Simulation summary

1T-PtS₂ in No. 164, niobium substitutional on platinum, 1 out of 9 by r2SCAN => total magnetic moment per cell 1 μB, largest local magnetic moment (spin contribution) 0.610 μB
Au₈Zn₂Sn (001) in No. 12, 12.8 Å thick film by optB88-vdW (remark: doubtful) => density of states within about 0.2 eV of the Fermi energy 0.264 states/eV per atom
MgPb₂Sn₂Se₅ (010) in No. 44, 12.0 Å thick film by HSEsol => computed min. direct gap 1.293 eV
Fe₂CoGa in No. 123 by PBEsol => density of states within about 0.4 eV of the Fermi energy 0.819 states/eV per atom, spin polarization near the Fermi level -58.01 %, largest local magnetic moment (spin contribution) 2.456 μB
TaFe₂Sn in No. 225, neutral tin-on-tantalum antisite, simulation box of 32 atoms by PBEsol (remark: not the ground state) => density of states within about 0.4 eV of the Fermi energy 0.655 states/eV per atom, spin polarization near the Fermi level 50.70 %, total magnetic moment per cell 7.042 μB, largest local magnetic moment (spin contribution) 0.788 μB
TaSn3Te6Se2 in Pm by r²SCAN+rVV10 => average volume per atom 31 Å³/atom
Mg₂AuGa₂ in No. 12, lithium substitutional on gold, 1 out of 6 by r2SCAN => density of states within about 0.4 eV of the Fermi energy 0.278 states/eV per atom
wurtz-stannite Cu₂HgSiSe₄, molybdenum substitutional on copper, 1 out of 8 by LDA (remark: doubtful: it includes the strain energy of another functional's geometry) => substitutional energy 3.4 eV
Sc₂Co₂Zn in No. 71 by r2SCAN => lattice constant a 3.966 Å, b 5.190 Å, lattice parameter c 7.493 Å, volumetric mass density 5.882 g/cm3, average nearest-neighbor distance 2.429 Å, minimum atomic pair distance r_min 2.196 Å
Mg4PtCu in I422, neutral Cu vacancy, 48-atom cell by HSE06 => density of states within about 0.4 eV of the Fermi energy 0.339 states/eV per atom
LaIrZn (112̄0) in No. 187, 10.8 Å thick film by LDA (remark: doubtful: it includes the strain energy of another functional's geometry) => specific surface energy 1.3 J/m2
Zr₂ZnAl, (010) surface slab, ~8 Å thick, indexed on the ordered crystal's axes, outermost Al replaced by Ga by PBEsol => average nearest-neighbor distance 2.666 Å, z_max − z_min of the atomic positions 6.415 Å, nearest-neighbor distance between a substituted site and the rest of the film 2.548 Å
In₃SbTe₂ (101̄0) in No. 164, 11.2 Å thick film by HISS (remark: doubtful: this k-mesh is coarse for a metal) => WF 4.5 eV
Cu₅In (100) in No. 65, 3.8 Å thick film by vdW-DF-C09 => WF 4.4 eV
CsRbPdH₄ in No. 118 by mBEEF => ΔH_mix relative to Cs₂PdH₄ (P42/mnm) and Rb₂PdH₄ (P42/mnm) 7.217 meV per atom
Ti₃Zn₃N in No. 227, copper substitutional on zinc (12-fold site), 1 out of 12 by r2SCAN => density of states within about 0.4 eV of the Fermi energy 0.694 states/eV per atom
RhPdAgIn in No. 216 by MACE-MPA-0 (machine-learned potential) => formation energy per atom -0.2 eV atom⁻¹
Pb₂CdS₃ (100) in No. 44, 10.6 Å thick film by r²SCAN+rVV10 (remark: doubtful: it includes the strain energy of another functional's geometry) => specific surface energy 0.6 J/m2
Zr5Te6 in P-3m1 by r²SCAN+SOC (remark: doubtful: it includes the strain energy of another functional's geometry) => formation energy per atom -1.0 eV atom⁻¹
K₂SrPbGe₂O₇ in No. 143 by MACE-MPA-0 (machine-learned potential) => average volume per atom 19 Å³/atom
CdGeN₂ (110) in No. 122, 6.9 Å thick film by r2SCAN => specific surface energy 1.6 J/m2
ScBiS₃ in No. 11, antimony substitutional on sulfur (next to 3 Bi), 1 out of 24 by PBEsol (remark: doubtful) => computed maximum gap around the Fermi energy 0.653 eV
ScRhAu2 in I-4m2, (100) surface, 4.0 Å film by HSE06 (remark: doubtful: it includes the strain energy of another functional's geometry) => specific surface energy 1.4 J/m2
La₄Sn₃ in No. 220, calcium substitutional on lanthanum, with 6.25% calcium by r²SCAN+rVV10+SOC (remark: doubtful) => density of states within about 0.4 eV of the Fermi energy 0.527 states/eV per atom
BaSr8Ca4, (100) film, about 7 Å thick (on the ordered crystal's own axes) by HISS => computed E_gap 0.0 eV
Ca₃Co₄Ga₂ in No. 12 by PBEsol => speed of sound (longitudinal, polycrystalline) 4.802 km/s, polycrystalline transverse sound velocity 2.457 km/s, elastic Debye temperature θD 312.1 K
Pd₂Ge in No. 139, gallium substitutional on germanium, 1 out of 8 by HSE06 => density of states within about 0.4 eV of the Fermi energy 0.352 states/eV per atom
SrLa₄Se₅ in No. 139 by r²SCAN+D3(BJ) (remark: doubtful: it includes the strain energy of another functional's geometry) => formation energy per atom -2.3 eV atom⁻¹
HfTi₃C₂N₂ (112̄0) in No. 160, 6.1 Å thick film by HSE06 => computed E_gap 0.0 eV
AgZnGa in No. 156, germanium substitutional on gallium, 1 out of 9 by TM (remark: doubtful) => density of states within about 0.4 eV of the Fermi energy 0.344 states/eV per atom
GaAl3N2Sb2 in Cmm2, S substituting for Sb, 1 in 8 by r2SCAN => lattice constant a 6.387 Å, b 8.231 Å, lattice parameter c 5.558 Å, average of the 5 shortest interatomic distances from the doping site 2.615 Å, relative change in volume per atom -3.299 %
Ta2GaC MAX phase in P63/mmc, Na substituting for Ta, 1 in 16 by optB88-vdW (remark: doubtful: it includes the strain energy of another functional's geometry) => substitutional energy 2.2 eV